Q: What does LDA give for cubic ScZrMn4 in F-43m, no. 216?
A: The calculated energy gap is 0.00 eV.

Q: What does SCAN give for KHg2InSe4 in I222 (+3% shear strain between [100] and [010])?
A: The calculated energy gap is 1.60 eV.